zincblende boron phosphide (space group F-43m), Ni interstitial, charge state q = 0 by r²SCAN => distance from Ni to B (the 4 nearest B) 2.04 Å, stretching force constant between Ni and B (the 4 nearest B) 6.5 eV/Å², distance from Ni to P (the 6 nearest P) 2.33 Å, stretching force constant between Ni and P (the 6 nearest P) 2.7 eV/Å²